DFT results

1. orthorhombic CHCl$_{3}$ (trichloromethane) (space group Pnma, #62): r2SCAN+rVV10 shifted to the HSE06 gap direct optical absorption onset E$_{onset}$ at 1 μm⁻¹ 6.50 eV, computed onset energy in excess of the band gap E$_{g}$ 0.28 eV, direct optical absorption onset E$_{onset}$ at 10 μm⁻¹ 6.89 eV, direct optical absorption coefficient α at λ = 589 nm 0.00 per μm, η$_{max}$ of an ideal 0.5 μm thick solar cell (direct transitions only) 0.0 %
2. tetragonal Co2CeGe2 (space group I4/mmm, #139): DFT (r2SCAN) maximum ρλ over the transport axes 16.0 ×10⁻¹⁶ Ω m², transport spin polarisation 75 %
3. trigonal bismuth magnesium indium chloride BiMgInCl$_{6}$ (space group P$\bar{3}$1c, #163): hybrid DFT (HSE06) computed band-gap energy 3.59 eV
4. orthorhombic nickel germanide Ni$_{5}$Ge (space group Cmme, #67): DFT (r2SCAN) principal EFG component V$_{zz}$ at the Ge site 1.13 ×10²¹ V/m², EFG asymmetry (Ge) 0.44, absolute value of the nuclear quadrupole coupling constant of germanium 5.38 MHz, frequency of the uppermost Ge NQR line 0.882 MHz
5. Bi12AlO20 (space group I23): DFT (r2SCAN) reflectivity (450 nm) 20 %, reflectivity (550 nm) 18 %, reflectivity (633 nm) 16 %, reflectivity (650 nm) 16 %
6. hexagonal Zr$_{3}$NiRhPtAl$_{3}$ (space group P$\bar{6}$, #174): DFT (r2SCAN) atomic volume 16.9 Å^3/atom
7. La5Ru3Zn2 (space group I213): DFT (r2SCAN) imaginary part of the interband dielectric function at 0.5 eV 60, imaginary part of the interband dielectric function at 0.75 eV 40, imaginary part of the interband dielectric function at 1 eV 34, imaginary part of the interband dielectric function at 1.25 eV 31, imaginary part of the interband dielectric function at 1.5 eV 34, imaginary part of the interband dielectric function at 2 eV 26
8. rhombohedral rubidium protactinium sulfide RbPaS$_{2}$ (space group R$\bar{3}$m, #166): hybrid DFT (HSE06) computed band-gap energy 0.00 eV